Computed values

At the optB88-vdW//rev-vdW-DF2 level, cyclo[CH(CH2CH3)CH2CH2CH2CH2] adsorbed on Al/Ru-terminated RuAl(110) (remark: the same calculation in rev-vdW-DF2 missed its lab check) shows an E$_{ads}$ (negative if bound) of -1.08 eV and a ΔE$_{form}$ (ref. CH$_{4}$(g) and H$_{2}$(g)) of 3.57 eV.
At the DD-RSH-CAM level, P on O's site in ferroelectric LiTaO3 in R3c (remark: this method missed its lab check) shows a charge-state transition level (3+/5+) referenced to the VBM of 3.93 eV and a charge-state transition level (3+/5+) under the CBM of 2.61 eV.
According to HSE06 on r2SCAN geometries, an In atom (bonded to 6 O at 2.04 to 2.35 Å) in amorphous In-Zn mixed oxide with a molar In-to-Zn ratio of 2:1 (defect-free, quenched sample 6) (remark: such values missed their lab check, which had only other elements; a learned potential made the glass) has a ¹¹⁵In quadrupolar coupling constant C_Q of -347 MHz.
At the rev-vdW-DF2 level, OH on N(CH$_{3}$)$_{2}$-precovered Mo(110) (4.5 N(CH$_{3}$)$_{2}$/nm²) (1.12 nm² cell) shows a Bader net charge Q$_{ads}$ of -0.64 e, a Δφ on adsorption of -0.17 eV and a highest-frequency harmonic mode of the adsorbate of 3564 cm-1.
According to binary-encounter-Bethe (BEB) theory on G0W0 levels//ωB97X-D3(BJ), gaseous SnF(OH)2 (name: fluorodihydroxotin) (remark: not checked against measurements) has a total electron-impact ionization cross section at 70 eV of 8.58 Å², a total electron-impact ionization cross section at 100 eV of 8.70 Å², a total electron-impact ionization cross section at 200 eV of 7.37 Å², a total electron-impact ionization cross section at 500 eV of 4.57 Å² and a total electron-impact ionization cross section at 1000 eV of 2.83 Å².
At the ωB97M-V//ωB97X-D3(BJ) level, the gas-phase dissociation VHEt3⁺ (rearranged) → VEt3⁺ (rearranged) + H (remark: not checked against measurements) shows an energy of dissociation at 0 K of 2.91 eV.
According to ωB97X-D3(BJ), gaseous WCl5(NEt2)⁺ (doublet, cation of: pentachloro(diethylamido)tungsten) (remark: the ion is at best metastable) has a maximum Cl-W-N angle of 180 °.
According to r2SCAN+rVV10, a C atom (bonded to 3 H and Al; C-Al 1.99 Å) of intact adsorbed AlMe2(OiPr) on hydroxylated monoclinic ZrO$_{2}$ (-111) facet with 4.5 μ-OH groups per nm² (coverage 0.75 per nm²) (remark: a bond of the surface opens) has a carbon–hydrogen bond length of 1.10 Å and a perpendicular height above the outermost heavy atom of the adsorbate-free substrate of 1.4 Å.
At the DD-r2SCAN level, the Ca$_{\mathrm{La}}$-H$_{\mathrm{i}}$ complex in rhombohedral perovskite LaAlO$_{3}$ (in its lowest form at each charge) (remark: the pair may not be bound; not checked against measurements) shows a charge-state transition level (2-/0) referenced to the VBM of 5.08 eV.
According to r2SCAN+rVV10, a single Mo adatom on Al(111) with Mg in a quarter of its top layer (remark: the adatom is metastable, as it's lower once it enters or rearranges the surface; functionals disagree on its spin; the added element's arrangement is assumed) has an adatom–Al bond length (shortest) at the most stable site of 2.51 Å, a height above the topmost atom of the clean surface at the most stable adsorption site of 1.40 Å and an adatom spin moment magnitude (Hirshfeld) at the preferred adsorption site of 2.50 μB.
At the r2SCAN+rVV10 level, a free-standing (101) film of 6 cation layers cut from anatase (I41/amd) TiO2 (2×1 cell, bare, doped with 1 Al for Ti and 1 F for O per 39 Å² cell, dopants in the middle layers) (remark: not checked against measurements; the k-mesh can miss a band edge) shows an ionisation potential referenced to the higher of the two faces' vacuum levels of 7.75 eV, a lower of the two faces' vacuum levels minus the valence band edge energy of 7.65 eV, a χ (face with higher E$_{vac}$) of 5.09 eV, an electron affinity (E$_{vac}$ − E$_{C}$), lower-E$_{vac}$ surface of 4.98 eV and a calculated energy band gap (counting any surface states) of 2.7 eV.
At the rev-vdW-DF2 level, the band of the wag of NH2 bonded to Al (mixed with the rock of NH2 bonded to Al; the higher in wavenumber of 2 such; one mode per cell) at the reacting site before the step N-H* + N-Hf(NH2)3* → (N)2Hf(NH2)2* + NH3 (earlier: HfCl4 binds at N-H and loses Cl as HCl, then NH3 replaces the grafted group's Cl with NH2, releasing HCl (three times)) on AlN(10-10), with one NH2 on each top Al and one H on each top N (0.9 nm² cell) shows a harmonic frequency of 672 cm-1.
At the r2SCAN+rVV10 level, one Kr atom in amorphous GeSe2 (at one cell's bottleneck, centred 2 Å from the nearest atom of the undisturbed glass, closest contact Kr to Se 3.25 Å) (remark: not checked against measurements; a learned potential made the glass; one of the path's saddles is unconfirmed, so the barrier may be too low) shows a bottleneck energy of the easiest permeation path through the glass, relative to the permeant in vacuum of 0.93 eV, an activation energy for diffusion, from the most stable site to the top of the easiest path through the glass of 1.09 eV and a zero-point energy correction to the permeation barrier of 0.01 eV.
According to DFT-r2SCAN, an O atom (bonded to 3 In and 1 Zn; 3.83 Å from the defect) at interstitial H (charge +1; as a hydroxyl; nearest metals In at 2.6 Å, In at 2.8 Å, In at 2.9 Å, In at 2.9 Å and In at 3.1 Å) in amorphous In-Zn mixed oxide with a molar In-to-Zn ratio of 5:1 (remark: not checked against measurements; a learned potential made the glass; without the cell's charged background, about 0.2 eV higher per unit of positive charge; with the core hole its sign may differ) has an initial-state oxygen 1s core-electron binding energy minus its mean value in the film without defects of 0.13 eV and an initial-state O 1s core-level shift (CLS) from the same atom's binding energy in the pristine structure of 0.03 eV.
According to r2SCAN+rVV10, the reaction O-H* + Sn(NMe2)4 → O-Sn(NMe2)3* + HNMe2 (first ligand exchange) on hydroxylated monoclinic-phase HfO$_{2}$(-111) slab with 2.3 on-top OH, 2.3 bridging OH and 2.3 H$_{2}$O per nm² (1.31 nm² cell) (remark: this method missed its lab check on barriers; a barrierless path may exist) has an activation barrier relative to the adsorbed state of 0.08 eV, an E$_{TS}$ relative to separated reactants of -1.32 eV and a barrier for the back reaction of the adsorbed products of 0.07 eV.
According to HSE06-D3(BJ)//r2SCAN+rVV10, the reaction Zr(acnac)* + F* + Hacnac(g) → Zr(acnac)2* + HF(g) (acnac = 4-iminopent-2-en-2-olate) at the added Zr atom (originally bonded to 6 F) on β-ZrF$_{4}$(100) plus one ZrF$_{4}$ formula unit (1.54 nm² cell) (remark: not checked against measurements) has a ΔE$_{rxn}$ for the ligand-uptake step of -0.69 eV.
According to LAK on r2SCAN geometries, an O atom (bonded to 2 In and 2 Ga; to 1 In and 2 Ga without the defect; 3.94 Å from the defect) at an O vacancy (charge +2; the missing O was bonded to 1 In and 2 Ga; nearest metals In at 2.2 Å, Ga at 2.4 Å, Ga at 2.8 Å, In at 2.9 Å and In at 3.4 Å) in amorphous In-Ga oxide (In:Ga = 1:1) (remark: such values missed their lab check; a learned potential made the glass; includes a lasting rearrangement of the glass; the sign means little, as η is near 1) has a C_Q(¹⁷O) of -1.99 MHz.
At the HSE06-D3(BJ)//r2SCAN+rVV10 level, the reaction Zr* + 4 F* + 3 Hhfac(g) → Zr vacancy + ZrF(hfac)3(g) + 3 HF(g) at a top Zr atom (originally bonded to 6 F; already out on the surface, 6.4 Å from its lattice site) on fluorinated monoclinic ZrO2(-111), with 18.0 F per nm² (in a rebuilt form of the surface, 1.33 nm² cell) (remark: r2SCAN+rVV10 missed its lab check on which materials etch; the surface has many rebuilt forms, and lower ones may exist; the surface is metastable, as it has a lower form) shows an energy change of the overall reaction per etched atom of 2.08 eV.
According to HISS, a bismuth dopant on an aluminum site in α-aluminum oxide (spin state with total moment 0 μB for defect charge 0 and 1 μB for defect charge -1) (remark: this method missed its lab check) has a charge-state transition level (1-/0) referenced to the VBM of 7.72 eV and a charge-state transition level (1-/0) under the CBM of 1.73 eV.
At the DFT-PBEsol level, the band of the C-H stretch of CH bonded to two C and Ru (the lower in wavenumber of 2 such; 3 modes per cell) at the reacting site after the step Ru(chd)(CO)3 → Ru(chd)(CO)2* + CO (chd = 1,3-cyclohexadiene) on Q³ α-cristobalite SiO$_{2}$(101) surface (4.9 SiOH nm⁻²) (1.6 nm² cell) (remark: the product may have lower forms) shows an average length of the stretching bonds of 1.098 Å.
According to DFT-PBEsol, a free-standing (0001) slab, 1.19 nm thick, of Co in P6$_{3}$/mmc (6 atomic layers, with 9.6 Cl atoms/nm² adsorbed in an ordered layer on the top face, 300 K, current along [11-20]) (remark: not checked against measurements; the adsorbed atoms are so close that they probably repel and overlap) has a ballistic conductance per unit width at E − E$_{F}$ = -0.2 eV of 14.3 G₀/nm, a ballistic conductance per unit width at E − E$_{F}$ = -0.1 eV of 14.4 G₀/nm, a ballistic conductance per unit width at E − E$_{F}$ = +0.1 eV of 15.1 G₀/nm and a ballistic conductance per unit width at E − E$_{F}$ = +0.2 eV of 15.7 G₀/nm.
According to DFT-r2SCAN, an O atom (bonded to 1 In, 1 Ga and 2 Zn; 2.91 Å from the defect) at interstitial H (charge -1; as a hydroxyl; nearest metals Ga at 2.3 Å, Ga at 2.5 Å, Ga at 2.6 Å, Zn at 2.6 Å and In at 2.6 Å) in amorphous oxide with a metal composition of In:Ga:Zn = 2:1:2 (remark: not checked against measurements; a learned potential made the glass; metals trap two of the electrons, and in HSE06 such forms are almost never as stable as charge +1; includes a lasting rearrangement of the glass; without the cell's charged background, about 0.2 eV higher per unit of positive charge; with the core hole its sign may differ) has an initial-state oxygen 1s core-electron binding energy minus its mean value in the film without defects of 0.24 eV and an initial-state O 1s core-level shift (CLS) from the same atom's binding energy in the pristine structure of 0.03 eV.
At the binary-encounter-Bethe (BEB) theory on G0W0 levels//ωB97X-D3(BJ) level, gaseous SiH3(NEt2) (name: (diethylamino)silane) (remark: not checked against measurements) shows a total electron-impact ionization cross section at 70 eV of 18.6 Å², a total electron-impact ionization cross section at 100 eV of 17.9 Å², a total electron-impact ionization cross section at 200 eV of 13.9 Å², a total electron-impact ionization cross section at 500 eV of 8.05 Å² and a total electron-impact ionization cross section at 1000 eV of 4.85 Å².
According to DFT-r2SCAN, Cl$_{\mathrm{C}}$ in 3C-SiC in F-43m (net spin 0 μB at charge +3 and 1 μB at charge +2) has a mass-weighted atomic displacement between the relaxed +3 and +2 charge states of 0.30 amu^½ Å and a largest single-atom relaxation between charge states +3 and +2 of 0.02 Å.
According to binary-encounter-Bethe (BEB) theory on G0W0 levels//ωB97X-D3(BJ), gaseous GaHF (name: fluorohydridogallium) (remark: this method missed its lab check) has a peak value of the total electron ionisation cross-section Q$_{ion}$ of 4.82 Å².
According to r2SCAN+rVV10, the reaction H2 → H* + H* (dissociative adsorption) on GaN(10-10) surface without adsorbates (0.99 nm² cell) has a H-N bond length of the newly formed bond in the product of 1.02 Å and a H-Ga bond length of the newly formed bond in the product of 1.57 Å.
At the DFT-HSE06 level, Sn$_{\mathrm{i}}$ in In1 P1 (in the lowest form on its migration path) (remark: a rival form or path lies close; the same calculation in r2SCAN missed its lab check) shows a relaxation volume ΔV$_{rel}$ of the 0 charge state of 35.4 Å³.
According to PBEsol on HSE06 geometries, Tc on In's site in bixbyite In2O3 in Ia-3 (charge +1, spin 3/2, on the In site with 6 O at a mean 2.18 Å, about S6 symmetry, nucleus: O with 1 Tc at 2.04 Å and 3 In at 2.19 to 2.27 Å, 2.04 Å from the atom with the most spin, mean of 6 alike) has a ¹⁷O isotropic hyperfine coupling constant of -1.06 MHz, an anisotropic ¹⁷O hyperfine coupling constant b (A∥ = a + 2b) of 1.91 MHz, a ¹⁷O quadrupole coupling constant of -1.94 MHz and a Voronoi atomic spin population ρ of 0.076 electrons.
At the rev-vdW-DF2 level, the band of the twist of SiH2 bonded to Cl and Ge (one mode per cell) at the reacting site after the step SiH3Cl(g) → SiH2Cl* + H* (at the two atoms of one dimer (bare Si and bare Ge)) on clean Si(001)-2×1 (2.4 nm² cell) (remark: the product may have lower forms) shows a harmonic frequency of 648 cm-1.
At the DFT-r2SCAN level, the 13 non-hydroxyl O atoms (those within 4 Å of the defect) at interstitial H (charge -1; as a hydroxyl; nearest metals Ga at 2.4 Å, Ga at 2.4 Å, Ga at 2.9 Å, Ga at 3.3 Å and Ga at 3.4 Å) in glassy Ga$_{2}$O$_{3}$ (remark: not checked against measurements; a learned potential made the glass; metals trap two of the electrons; includes a lasting rearrangement of the glass; without the cell's charged background, about 0.2 eV higher per unit of positive charge) shows a site-averaged initial-state O 1s CLBE shift relative to the same sites without the defect of -0.01 eV.
At the r2SCAN ΔSCF on r2SCAN+rVV10 geometries level, a surface In atom (bonded to 3 As, and to Cl of the adsorbate; 0.3 Å below the adsorbate-free surface's top heavy atom) beside the adsorbed product of the step MoO2Cl2 → MoO2Cl* + Cl* on clean (110)-oriented InAs surface (coverage 0.64 per nm²) (remark: its lab check passed, but had no case like this; its calibration, in a metal, may not carry over; the product may have lower forms) shows an In 3d5/2 binding energy (referenced to the vacuum level of the adsorbate-free surface, calibrated to one measured line) of 449.20 eV.
At the HSE06 (partly with r2SCAN force constants) + T-matrix and Boltzmann transport level, B$_{\mathrm{O}}$ in bromellite (BeO) (charge -3, no free-carrier scattering, 1e20 defects/cm³, averaged over directions) (remark: the same calculation in r2SCAN missed its lab check on dopants that give free carriers; the defect's scattering is probably a little low) shows a κ$_{ph}$ at 300 K for a 20 nm phonon-boundary scattering length of 36.6 W/m·K, a κ$_{ph}$ at 300 K for a 100 nm phonon-boundary scattering length of 69.0 W/m·K and a κ$_{ph}$ at 300 K for a 1000 nm phonon-boundary scattering length of 109 W/m·K.